Simulation summary

compound & symmetry & system & method & remark & result & measured \\
\hline
CaCuFeGe$_2$ & I$\bar{4}$m2, No. 119 & - & PBEsol & not the ground state; doubtful & magnetocrystalline anisotropy energy E$_{MCA}$ (positive favors an easy axis) -0.140 meV atom⁻¹ & - \\
CoPt & P-3m1 & - & LDA & doubtful & magnetocrystalline anisotropy energy E$_{MCA}$ (positive favors an easy axis) 0.075 meV atom⁻¹; E$_{MCA}$/V (easy axis positive) 0.923 MJ/m³ & CoPt (L1_0, P4/mmm): magnetic anisotropy constant 4.9 MJ/m³ (300 K, uniaxial Ku) \\
TaCr$_4$Al$_3$ & P4/mmm, No. 123 & - & PBEsol & doubtful & magnetocrystalline anisotropy energy E$_{MCA}$ (positive favors an easy axis) 0.338 meV atom⁻¹; E$_{MCA}$/V (easy axis positive) 3.912 MJ/m³ & - \\
Rh$_5$Fe & P4/mmm, No. 123 & at 10 GPa & PBEsol & not the ground state; doubtful & magnetocrystalline anisotropy energy E$_{MCA}$ (positive favors an easy axis) -0.025 meV atom⁻¹; E$_{MCA}$/V (easy axis positive) -0.316 MJ/m³ & - \\
FeCu$_2$Au & R$\bar{3}$m, No. 166 & on the lattice of FePd2Au & PBEsol & doubtful: the k-mesh, or the interpolation on it, may be too coarse & magnetocrystalline anisotropy energy E$_{MCA}$ (positive favors an easy axis) 0.024 meV atom⁻¹; E$_{MCA}$/V (easy axis positive) 0.269 MJ/m³ & - \\
Mn$_2$CoGe & P4/mmm, No. 123 & -3% biaxial strain in the (001) plane & PBEsol & doubtful & magnetocrystalline anisotropy energy E$_{MCA}$ (positive favors an easy axis) 0.025 meV atom⁻¹ & - \\
CoPd$_3$ & R$\bar{3}$m, No. 166 & at 5 GPa & PBEsol & doubtful & magnetocrystalline anisotropy energy E$_{MCA}$ (positive favors an easy axis) 0.201 meV atom⁻¹; E$_{MCA}$/V (easy axis positive) 2.407 MJ/m³ & Co0.25Pd0.75 (alloy, Fm-3m): magnetic anisotropy constant 0.07 MJ/m³ (perpendicular film anisotropy Ku = MsHk/2, 50 nm sputtered film on MgO seed, nominal composition, approximate) \\
MoNi$_3$Co$_2$ & P$\bar{6}$m2, No. 187 & - & PBEsol & doubtful & magnetocrystalline anisotropy energy E$_{MCA}$ (positive favors an easy axis) 0.078 meV atom⁻¹; E$_{MCA}$/V (easy axis positive) 1.097 MJ/m³ & - \\